DFT results

crystal, system, functional, remark, "mean ICOHP of the intact back bonds to Mo, O before the modification (surface Mo bonded to 1 F of the added atoms) [eV]", "mean ICOHP of the intact back bonds to Mo, O after the modification (surface Mo bonded to 1 F of the added atoms) [eV]"
"Mo(110) + 0.5 ML O (2×1, 3-fold hollow) + 10.7 F(ads) per nm²", cell area 1.12 nm², r2SCAN+rVV10, "a rebuilt layer, which a real surface needn't reach; from a provisional projection", -2.41, -2.30